Calculated properties

* freestanding (111)-oriented Hf<sub>0.5</sub>Zr<sub>0.5</sub>O<sub>2</sub> thin film 6 cation layers thick, cut from the ferroelectric orthorhombic Pca2_1 phase, polar axis c, Hf and Zr in alternate planes, with 1 × (OH⁻ added on the positive face and H⁺ added on the negative face), doped with 2 La for Hf and 1 O vacancy per 45 Å² cell, dopants in the outermost cation layer at the polarization's positive face: PBEsol on r2SCAN+rVV10 geometries (remark: not checked against measurements; sensitive to the arrangement of H) doping-induced change in the vacuum level difference (positive polar surface minus negative polar surface) -1.26 eV
* amorphous phase of ZnSnO<sub>3</sub>, one H2O molecule, at one cell's bottleneck, in a ring of 3 Sn, 2 Zn and 5 O atoms, centred 1.67 Å from the nearest atom of the undisturbed glass, closest contact H to O 1.27 Å: r2SCAN on r2SCAN+rVV10 geometries (remark: not checked against measurements; a learned potential made the glass; bonds of the glass change; for the intact gas, which may also react with the glass) bottleneck energy of the easiest permeation path through the glass, relative to the permeant in vacuum 2.82 eV
* gas-phase ion-pair formation e⁻ + Co(CO)2(NO)(PMe3) → Co(CO)2(PMe3)⁺ + NO⁻ + e⁻: ωB97M-V//ωB97X-D3(BJ) (remark: not checked against measurements; far from the other functionals; spin-contaminated) thermochemical threshold at 0 K 7.42 eV
* HfO2 in Pca21, Mg on Hf's site, net spin 0 μB at charge 0 and 1 μB at charge -1: r2SCAN (remark: one charge is never the lowest (negative U); one vibration describes it poorly; such values missed their lab check) effective phonon frequency ħΩ for charge state 0 in the 0/-1 configuration coordinate diagram 65 meV, S<sub>HR</sub> in charge state -1, from the geometry of charge state 0 130, effective phonon frequency ħΩ for charge state -1 in the 0/-1 configuration coordinate diagram 30 meV
* gaseous CoCl2Br, name: bromodichlorocobalt: r2SCAN-D4//ωB97X-D3(BJ) (remark: not checked against measurements; this method's vertical and adiabatic electronic energies are in an impossible order, so at least one is poor) vertical ionization energy 10.65 eV
* Σ11 (7 7 10)/(1 1 14)[1-10] asymmetric tilt grain boundary in bcc W: PBEsol+SOC + Landauer transport (remark: the same calculation in r2SCAN missed its lab check) AR 1.84 fΩ m², mean electron reflection probability for incidence from the (7 7 10) grain 58.9 %, mean electron reflection probability for incidence from the (1 1 14) grain 60.3 %, Landauer conductance per unit cross-sectional area 0.3239 ×10¹⁵ S/m²
* the gas-phase protolysis SiH2I2 + CH3C(O)OH → SiH2IOC(CH3)(O) + HI: PW6B95-D3(BJ)//ωB97X-D3(BJ) (remark: the same calculation in ωB97M-V missed its lab check on activation energies) enthalpy of activation at 298 K (singlet pathway, from separated reactants) 43.4 kJ mol⁻¹
* tetragonal ZrO<sub>2</sub>, Fe dopant on a Zr site (FeZr), with the pure elements as reservoirs: rev-vdW-DF2 with HSE06 band edges (remark: not checked against measurements) formation energy (E<sub>F</sub> = E<sub>g</sub>/2) 7.17 eV, defect charge state q (E<sub>F</sub> at midgap) -1 e